DFT results

reaction Ti(N(CH3)2)2Cl2* → Ti(N(CH3)2)Cl2* + N(CH3)2* on Al-terminated Al3Ti(110) precovered with 7.1 CH3 per nm², 1.4 nm² surface supercell by optB88-vdW//rev-vdW-DF2 (remark: the same calculation in rev-vdW-DF2 missed its lab check on clean surfaces' barriers; the layer has a lower arrangement that the search missed; the layer rearranges into a higher form than its reference, and a lower one may exist; the search may have missed a lower arrangement of the layer; the layer is metastable; only an estimate, as no saddle converged) -> energy of the transition state relative to the gas-phase reactant 2.51 eV
CH3CH2OH* → CH2CH2OH* + H* on Mo(110) precovered with 2.7 CH2CHCH2/nm², 1.12 nm² surface supercell by r2SCAN+rVV10//rev-vdW-DF2 (remark: the same calculation in rev-vdW-DF2 missed its lab check on clean surfaces' barriers; any barrier to entering the layer is left out) -> energy of the transition state relative to the gas-phase reactant -0.10 eV
reaction Pt(CH3)3(Cp)* → Pt(cyclo[CCHCHCHCH])(CH3)3* + H* on Si-terminated PtSi(011) (axes b < a < c) precovered with 17.7 Pt per nm², 1.58 nm² surface supercell by rev-vdW-DF2 (remark: this method missed its lab check on clean surfaces' barriers; the surface itself rearranges) -> energy of the transition state relative to the gas-phase reactant -0.93 eV
the reaction AlH3(N(CH3)3)* → AlH2(N(CH3)3)* + H* on Al-terminated γ-TiAl(110) precovered with 8.8 CH3 per nm², 1.37 nm² cell by rev-vdW-DF2 (remark: this method missed its lab check on clean surfaces' barriers; the surface itself rearranges; counts from the reactant's rearranged layer; the search may have missed a lower arrangement of the layer; may include a further rebuilding of the surface; the layer is metastable) -> energy of the transition state relative to the gas-phase reactant -0.68 eV, energy of the transition state less that on the clean surface, both relative to the gas 1.00 eV
elementary step Ir(CH2CHCH2)(CO)3* + * → Ir(CH2CHCH)(CO)3* + H* on Ir(111) by RPBE//rev-vdW-DF2 (remark: the barrier may be far too high, as the path may not begin at the reactant's lowest pose; it probably has a faster way to split) -> energy of the transition state relative to the gas-phase reactant -0.97 eV
(CH3)2NNH2* → CH3N(CH2)NH2* + H* on Ru(0001) at a MeCp precoverage of 1.9 nm⁻², 1.59 nm² surface supercell by optB88-vdW//rev-vdW-DF2 (remark: the same calculation in rev-vdW-DF2 missed its lab check on clean surfaces' barriers; any barrier to entering the layer is left out) -> energy of the transition state relative to the gas-phase reactant -0.62 eV
reaction Rh(MeCp)(chd)* → Rh(chd)* + (MeCp)* on Rh(111) precovered with 1.3 (MeCp) per nm², 1.57 nm² cell, chd: 1,3-cyclohexadiene by r2SCAN+rVV10//rev-vdW-DF2 (remark: the same calculation in rev-vdW-DF2 missed its lab check on clean surfaces' barriers; any barrier to entering the layer is left out; the saddle is mainly another motion than the bond's breaking; the slab's lower magnetic state isn't used) -> energy of the transition state relative to the gas-phase reactant -0.77 eV
reaction Ti(N(CH3)2)3(Cp)* → Ti(N(CH3)2)2(Cp)* + N(CH3)2* on Si/Ti-terminated C54-TiSi2(131) (axes a < b < c) by r2SCAN+rVV10//rev-vdW-DF2 (remark: the same calculation in rev-vdW-DF2 missed its lab check) -> energy of the transition state relative to the gas-phase reactant -1.07 eV
reaction Ru(acac)2(CO)2* → Ru(acac)(CO)2* + acac* on Al-terminated RuAl(100) precovered with 1.9 CH3CH(CH2)CH3 per nm², 1.61 nm² cell, acac: acetylacetonate by rev-vdW-DF2 (remark: this method missed its lab check on clean surfaces' barriers; any barrier to entering the layer is left out) -> energy of the transition state relative to the gas-phase reactant -4.23 eV
SiH3CH3* → SiH2CH3* + H* step on Si-terminated NbSi2(10-12) at a N(CH3)2 precoverage of 3.9 nm⁻², 1.53 nm² surface supercell by RPBE//rev-vdW-DF2 (remark: the layer rearranges into a higher form than its reference, and a lower one may exist; any barrier to entering the layer is left out) -> energy of the transition state relative to the gas-phase reactant 1.13 eV
reaction Ni(Me-amd)2* → Ni(CH3NC(CH3)NCH2)(Me-amd)* + H* on Ni/Si-terminated NiSi(111) precovered with 2.6 N(CH3)2 per nm², 1.54 nm² cell, Me-amd: N,N'-dimethylacetamidinate by RPBE//rev-vdW-DF2 (remark: the surface itself rearranges; the layer rearranges into a higher form than its reference, and a lower one may exist; only an estimate, as no saddle converged) -> energy of the transition state relative to the gas-phase reactant 2.28 eV, energy of the transition state less that on the clean surface, both relative to the gas 3.24 eV
splitting of surface-bound AlI3 into surface-bound AlI2 and I on the Al/Ni-terminated (110) face of NiAl already carrying 3.2 CH2CHCH2 adsorbates per square nanometer, 0.94 nm² surface supercell by r2SCAN+rVV10//rev-vdW-DF2 (remark: the same calculation in rev-vdW-DF2 missed its lab check on clean surfaces' barriers; the surface itself rearranges) -> energy of the transition state relative to the gas-phase reactant -1.66 eV
dissociation of adsorbed Ni(CH2CHCH2)2 into adsorbed Ni(CH2CHCH2)(CH2CCH2) and adsorbed H on Ni-terminated δ-Ni2Si(100), axes ordered b < a < c, at a N(CH3)2 precoverage of 2.9 nm⁻², 1.05 nm² surface supercell by RPBE//rev-vdW-DF2 (remark: the layer rearranges into a higher form than its reference, and a lower one may exist) -> energy of the transition state relative to the gas-phase reactant 1.83 eV
reaction CoCp2* → Co(cyclo[CCHCHCHCH])(Cp)* + H* on Co/Si-terminated CoSi(100) precovered with 10.2 H per nm², 1.56 nm² surface supercell by r2SCAN+rVV10//rev-vdW-DF2 (remark: the same calculation in rev-vdW-DF2 missed its lab check on clean surfaces' barriers; any barrier to entering the layer is left out; the slab's lower magnetic state isn't used) -> energy of the transition state relative to the gas-phase reactant -0.77 eV
reaction Cu(hfac)(vtms)* → Cu(hfac)* + vtms* on Al-terminated θ-CuAl2(001) precovered with 21.9 Cu per nm², 1.83 nm² cell, hfac: hexafluoroacetylacetonate, vtms: vinyltrimethylsilane, SiC5H12 by rev-vdW-DF2 (remark: this method missed its lab check on clean surfaces' barriers; the surface itself rearranges; counts from the reactant's rearranged layer; the layer is metastable) -> energy of the transition state relative to the gas-phase reactant -1.90 eV